When CuAlP2Se6 (space group R3) is calculated with r2SCAN+rVV10, the calculated bandgap energy is 1.7 eV.
When orthorhombic CoPS (cobalt phosphosulphide) (space group Pca2₁) is calculated with r²SCAN, the largest linear electro-optic coefficient is 0.99 pm/V, the max. electro-optic FOM (n³r) is 68.2 pm/V and the largest n³r divided by the dielectric constant along the field is 3.28 pm/V.